DFT results

1. cubic Laves phase Co2Lu: r²SCAN net magnetization 0.73 μB per atom
2. CaTa2O6 (calcium tantalum oxide) (P-31m): HSE06 net magnetization 0.00 μB per atom
3. CuAg2Zn3 intermetallic (P4/mmm): PBEsol net magnetization 0.00 μB per atom
4. NaCl-type HgTe: r2SCAN+rVV10 net magnetization 0.00 μB per atom
5. KAu2Tl intermetallic (Pmma): r²SCAN net magnetization 0.00 μB per atom
6. NbTcN (niobium technetium nitride) (P4/nmm): r²SCAN net magnetization 0.00 μB per atom
7. BaB3N3F2 (P-3): r²SCAN net magnetization 0.00 μB per atom
8. Hf3O2S4 (C2/m): r2SCAN+rVV10 net magnetization 0.00 μB per atom
9. Bi5V3O15 (bismuth vanadium oxide) (P1): r2SCAN+U net magnetization 0.00 μB per atom
10. Re3N (rhenium nitride) (P-6m2): r²SCAN net magnetization 0.00 μB per atom
11. ZrNb5 (P4/mmm): r²SCAN net magnetization 0.00 μB per atom
12. NaSc2Te4 (sodium scandium telluride) (P2/m): r²SCAN net magnetization 0.00 μB per atom